First-principles data

HSE06 hybrid DFT run on near-interface oxygen vacancy in the Al2O3/In-terminated InP(001) stack, 3.5 Å into the amorphous Al2O3 from interface 1, the upper cation-terminated (001) face of InP against Al2O3, at a site bonded to 3 Al (remark: one site in one model) finished: net spin magnetic moment in charge state +1 = 1 Bohr magnetons, d(Al–Al), shortest across the vacancy in the +1 charge state = 3.12 Å, peak single-atom spin from Hirshfeld population analysis, on Al, in the +1 charge state = 0.26 Bohr magnetons
r2SCAN+rVV10 on rev-vdW-DF2 geometries run on bare Ta(110) substrate, ordered monolayer of the carboxylic acid C13H10O2 (R-COOH → RCOO* + ½ H2, R = biphenyl-4-yl), 5.21 molecules per square nanometre, with 2 in the computational cell (remark: not checked against measurements) finished: Φ_bare = 5.02 eV
RPBE//rev-vdW-DF2 run on dissociation of adsorbed Si2H6 into 2 SiH3* on Ni/Si-terminated NiSi(111) precovered with 2.6 PF3 nm⁻², surface cell area 1.16 nm² (remark: the surface itself rearranges; the layer rearranges into a higher form than its reference, and a lower one may exist; the reactant is unbound in this method, so this means little) finished: reaction barrier measured from the adsorbed reactant = 1.17 eV
DFT (PBEsol) run on amorphous InGaZnO4 surface with 6.9 OH groups per nm², band of the O-H stretch of weakly hydrogen-bonded OH bonded to Ga and In (one mode per cell) at the reacting site after the step O-SiH2(NEt2)* + H2O → O-SiH2(OH)* + HNEt2 (earlier: SiH2(NEt2)2 binds at O-H and loses NEt2 as HNEt2), cell area 1.2 nm² (remark: not checked against measurements; one small patch, and a learned potential made the glass; the product may have lower forms) finished: infrared intensity per cell for polarization perpendicular to the surface = 33 km/mol
r2SCAN+rVV10 run on freestanding Hf0.5Zr0.5O2 membrane with (001) faces and 6 cation layers, derived from the monoclinic P21/c polymorph, Hf/Zr planar ordering, 2×1 surface supercell, bare, 1 Ca_Hf and 1 V_O per 53 Å² cell, dopants in the second cation layer at the face that was at the lower vacuum level before doping (remark: not checked against measurements) finished: Ca incorporation energy per Ca (rock-salt CaO in, monoclinic HfO2 out) = 0.705 eV per Ca, doping-induced change in the vacuum-level step (face with the higher undoped vacuum level minus face with the lower) = -0.54 eV
HSE06 hybrid DFT run on monoclinic HfO2 (P21/c, No. 14), Zr_Hf–Nb_Hf complex, charge 0, spin 1/2, about C1 symmetry, nucleus: Hf with 7 O at 2.04 to 2.26 Å, 3.29 Å from the atom with the most spin (remark: hardly checked against measurements for such a metal; the isotropic part lacks core polarization) finished: principal component of A(¹⁷⁷Hf) with the smallest absolute value = 6.64 MHz, ¹⁷⁷Hf principal hyperfine coupling constant (middle by magnitude) = 6.96 MHz, hafnium-177 hyperfine interaction tensor eigenvalue farthest from zero = 7.67 MHz
r2SCAN+rVV10//rev-vdW-DF2 run on the reaction CHCHCCHCHC* → CHCCHCHC* + CH* on Pt(111) (remark: not checked against measurements) finished: reaction energy for separately adsorbed reactants and products = -0.39 eV
rev-vdW-DF2 run on Pt(CH3)2(CO)2 adsorbed on Si-terminated PtSi(011) (axes b < a < c) precovered with 3.8 N(CH3)2 per nm², surface cell area 1.58 nm² finished: net atoms-in-molecules (AIM) charge of the adsorbate = -1.06 e, work function change upon adsorption, ΔΦ = 0.42 eV, highest harmonic wavenumber of the adsorbate = 3094 1/cm
HISS run on F-for-O substitution in amorphous In-Zn oxide with 1 In to every 3 Zn, avg. over sites (remark: a learned potential made the glass; not checked against measurements; some sites trap no further electrons; some of its traps are shallow in r2SCAN, and may ionise in a larger cell) finished: (+/−) charge transition level below the CBM = -1.11 eV
PBEsol on r2SCAN geometries run on AlV2C (P63/mmc, No. 194), vacancy-assisted potassium migration, Al-site substitutional–vacancy pair, vacancy also on the Al site (remark: the same calculation in r2SCAN missed its lab check) finished: extrinsic diffusion activation energy (fixed vacancy concentration) = 0.30 eV
optB88-vdW on rev-vdW-DF2 geometries run on rutile TiO2, clean (110) surface, ordered monolayer of the sulfonic acid C12H26O3S (R-SO3H → RSO3* + H*, R = dodecyl, H* on a surface anion), 3.49 molecules per square nanometre, with 2 in the computational cell (remark: not checked against measurements; sensitive to the slab's thickness) finished: reaction energy per molecule relative to the uncoated surface and gas-phase molecules (negative = favorable) = -3.41 eV
rev-vdW-DF2 run on the reaction cyclo[CCCH2CH2CCCH2CH2]* → cyclo[CCCH2CH2CCCH2CH]* + H* on Ir(100) (remark: this method missed its lab check) finished: reaction barrier measured from the adsorbed reactant = 0.83 eV